dissociative ionization of gaseous BS by electron impact to form B⁺ + S + 2 e⁻ by PBE0-D3(BJ)//ωB97X-D3(BJ) (remark: not checked against measurements) => thermochemical threshold E<sub>th</sub>(0 K) 14.56 eV